amorphous InGaZnO4 (cooled at 3 K/ps), O atom (bonded to 1 Ga and 2 Zn at 1.83 to 1.93 Å), defect-free, quenched sample 1
functional: LAK on r²SCAN geometries
remark: such values missed their lab check; a learned potential made the glass
C_Q(¹⁷O): 3.08 MHz